Simulation summary

| formula | symmetry | system | functional | remark | result | observed |
|---|---|---|---|---|---|---|
| BaCa₂NSb | P4/mmm | - | PBE | - | second-order elastic constant C33 92.00 GPa; second-order elastic constant C44 29.18 GPa; Poisson's ratio (Hill) 0.197 | - |
| In₂Ga₃As₃N₂ | C2 | - | PBEsol | - | ρ_calc 5.995 g/cc; average distance from each atom to its closest neighbor 2.155 Å; a 11.80 Å; cell parameter along the b axis 5.440 Å; c 8.379 Å; lattice parameter β (conventional cell) 134.6 ° | - |
| B2 SrCd | - | Nᵢ×, 32-atom cell | PBEsol | - | displacement d_max of the most displaced host atom 0.255 Å | - |
| α-quartz GeO2 | P3221 | - | HSE06@PBE | - | calculated band gap E_g 5.46 eV | band gap 6.6 eV (hexagonal, quartz type) |
| Ni₂MnAl | P4/mmm | - | PBEsol | - | net magnetic moment μ 1.05 Bohr magnetons per atom | - |
| MoPt | Pmma | (100) surface, 4.5 Å film | PBE | - | surface energy 2.17 J/m2 | - |
| CrFeCoZn | F4̄3m | (110) surface, 4.1 Å film | MACE-MPA-0 (machine-learned potential) | - | surface energy 1.37 J/m2 | - |
| Au₃Cu₃In₂Sn | P3m1 | - | PBE | - | ρ_calc 10.64 g/cc; average distance from each atom to its closest neighbor 2.664 Å; a 4.433 Å; c 10.36 Å; mean interatomic distance between copper and its 10 nearest neighbouring atoms 2.842 Å | - |
| γ-InSe | R3m | Zn_In (site 1 of 2), 1 in 14 | PET-OMAD-S+D3(BJ) (machine-learned potential) | - | energy of substitution 0.27 eV | - |
| ordered Sn₀.₅Si₀.₅O₂ | Cmmm | Vac_Si×, under +0.8% of biaxial strain in the (001) plane ({001} on the underlying tetragonal axes), 24-atom cell | rSCAN | - | net spin magnetic moment per cell 4 Bohr magnetons; largest atomic spin magnetic moment 0.548 Bohr magnetons | - |
| SnSi2CGe2 | Imm2 | (100) surface, 7.7 Å film | PBEsol | doubtful | D(E) averaged from about 0.2 eV below to about 0.2 eV above E_F 0.231 states/eV per atom | - |
| Hf3ZrMoWN6 | R3 | - | SevenNet-0 (machine-learned potential) | - | second-order elastic constant C44 81.64 GPa; Γ-point frequency of the computational cell's topmost phonon branch 593.7 cm⁻¹; mixing enthalpy with respect to R3 Hf₃ZrMo₂N₆ and R3 Hf₃ZrW₂N₆ -3.317 meV atom⁻¹; Poisson's ratio (Hill) 0.324; v_L (polycrystal) 5.636 km s⁻¹; aggregate shear-wave velocity V_S 2.877 km s⁻¹ | - |